DFT results

Within r²SCAN+rVV10, C₁₁H₈N₂S (space group P2₁) is found to have a shear modulus of 4.2 GPa, an E of 11.2 GPa, a negative ratio of transverse to axial strain of 0.33, a ρ of 1.49 g/cc, a bulk modulus −V(∂P/∂V) of 10.7 GPa and an A^U of 1.8. Within r²SCAN+rVV10, Bi₂Cu₂ScO₄S₂ (space group I4/mmm) is found to have a highest NQR transition frequency for O of 0.802 MHz, a S-site V_zz of -3.25 ×10²¹ V/m², a η of the EFG at S of 0.00, a modulus of the sulfur nuclear quadrupole coupling e²Qq/h of 5.46 MHz and a highest NQR transition frequency for S of 2.73 MHz. Sc3Pd2 (space group P4/mbm) was studied in r2SCAN, where its N(E_F) equals 0.69 per eV per atom. CoMnTe₆ (space group R3̄) was studied in r2SCAN, where its magnetic moment per atom equals 0.00 Bohr magnetons per atom. YFe₂O₄ (space group C2/m) was studied in r²SCAN+U, where its shear modulus equals 61.6 GPa, its E equals 164 GPa, its negative ratio of transverse to axial strain equals 0.33, its ρ equals 4.97 g/cc, its bulk modulus −V(∂P/∂V) equals 159 GPa and its A^U equals 0.23. Within r2SCAN, NaGaGe2O6 (space group C2/c) is found to have an energy separation ΔE to the next valence band of 0.01 eV. Within r2SCAN, UNi₅Ge₃ (space group Pnma) is found to have a largest magnetic moment from the spin density integrated over an atomic sphere of 2.18 μB and a relative energy of the lowest-lying non-altermagnetic spin structure (lowest altermagnet taken as zero) of -8.6 meV per magnetic atom. Within r2SCAN, Pd₂AuAs (space group Cmcm) is found to have an As 4p orbital occupancy per atom of 3.4 and a normalized first moment of the occupied As 4p projected density of states about E_F of -5.04 eV. Within HSE06, Fr₂RaZn₃F₁₂ (space group R3̄m) is found to have a highest Zn on-site moment magnitude within atom-centered spheres of 0.21 μB and a highest F on-site moment magnitude within atom-centered spheres of 0.15 μB. Within r²SCAN+rVV10, NaIn₂PaTe₄ (space group P2/m) is found to have a shortest Pa–Te bond length of 3.04 Å, a shortest In–Te bond length of 3.14 Å and a shortest Na–Te bond length of 3.21 Å. Within r²SCAN+U, Y2NiCoO6 (space group R-3) is found to have an Y 4d orbital occupancy per atom of 1.2, an occupied Y 4d band center relative to the valence band maximum of -3.49 eV, a Ni 3d orbital occupancy per atom of 8.1, an occupied Ni 3d band center relative to the valence band maximum of -3.13 eV, a Co 3d orbital occupancy per atom of 6.9 and an occupied Co 3d band center relative to the valence band maximum of -4.02 eV. La₂Ag (space group P4/mmm) was studied in r2SCAN, where its magnetic moment per atom equals 0.00 Bohr magnetons per atom. Ba₂UO₂(PO₄)₂ (space group P1̄) was studied in r2SCAN, where its Ba 5p orbital occupancy per atom equals 5.9, its occupied Ba 5p band center relative to the valence band maximum equals -10.12 eV, its U 6d orbital occupancy per atom equals 1.7, its occupied U 6d band center relative to the valence band maximum equals -3.51 eV, its U 5f orbital occupancy per atom equals 2.6 and its occupied U 5f band center relative to the valence band maximum equals -1.73 eV. CdPdO3 (space group R-3) was studied in r²SCAN shifted to the HSE06 gap, where its index of refraction at 589 nm for light polarized perpendicular to the c-axis equals 3.08 and its n (E ∥ c, λ = 589 nm) equals 2.97. Na₂ZrGeS₅ (space group Cmc2₁) was studied in r2SCAN, where its shortest Ge–S bond length equals 2.12 Å, its shortest Zr–S bond length equals 2.34 Å and its shortest Na–S bond length equals 2.81 Å. Within r2SCAN, Rh6CuAl5 (space group Cmmm) is found to have a Cu-site V_zz of -0.42 ×10²¹ V/m², a η of the EFG at Cu of 0.45, a modulus of the copper nuclear quadrupole coupling e²Qq/h of 2.25 MHz and a highest NQR transition frequency for Cu of 1.16 MHz.